DFT results

MACE-MPA-0+D3(BJ) (machine-learned potential) gives NaAg3C2O6 (No. 164) a volume per atom of 13.6 Å³ per atom.
GGA-PBE predicts that a neutral vacant Pd site (Va(Pd)) in Ir2Pd (No. 139) (27-site supercell) has an average outward displacement of the defect's nearest neighbors of -0.044 angstrom and a maximum displacement of a host atom from its unrelaxed position of 0.117 angstrom.
LDA predicts that Li6VBr4Cl4 (No. 139) has an effective mass of electrons of 1.14 m_e.
GGA-PBEsol gives a neutral vacant Ge site (Va(Ge)) in cubic Mg2Ge (24-site supercell) (remark: doubtful: the moment doesn't fit the electron count, so bands are partly filled on this k-mesh) a total spin moment ms of the cell of 0.815 Bohr magnetons and a highest spin magnetic moment among all atomic sites of 0.026 Bohr magnetons.
optB88-vdW predicts that a neutral Te-on-W antisite defect (Te(W)) in WMoS2Te2 (No. 31) (24-site supercell) has a calculated HOMO-LUMO gap of 0.000 eV.
rev-vdW-DF2 predicts that Ge4SSe3 (Pm) has a bulk elastic modulus of 29 GPa.
GGA-PBEsol gives a neutral vacant Ga site (Va(Ga)) in Ga2Al2GeO8 (No. 12) (26-atom host supercell, chemical potentials taken from the elemental phases) a ΔEf of 9.53 eV.
rVV10 gives a neutral vacant Ga site (Va(Ga)) (site 3 of 3) in TlGa3Ge4Te4 (No. 1) (24-site supercell) an average outward displacement of the defect's nearest neighbors of -0.279 angstrom and a maximum displacement of a host atom from its unrelaxed position of 1.293 angstrom.